HfMoO$_4$(TeO$_3$) [P3] by r²SCAN+D4 => density 4.67 g cm⁻³, energy above the convex hull of competing phases 37 meV per atom
cubic perovskite lead metagermanate by DFT (LDA) => density 9.90 g cm⁻³, density of states at the Fermi level 0.01 per eV per atom [experimental value: PbGeO3 (phase not stated): density = 6.54 g/cm³ (single crystal)]
ZnNiCo3O8 [R-3m] by r²SCAN+U => density 5.32 g cm⁻³, energy above the convex hull of competing phases 153 meV per atom, density of states at the Fermi level 0.12 per eV per atom
TlMo$_2$F$_7$ [Fm-3m] by r²SCAN+U => density 6.19 g cm⁻³, energy above the convex hull of competing phases 296 meV per atom